DFT results

When Mg8ZnCdO10 (C2/m, monoclinic) is calculated with PBE, the mean Zn–neighbor distance (6 nearest neighbors) is 2.176 Å and the mean Cd–neighbor distance (6 nearest neighbors) is 2.285 Å.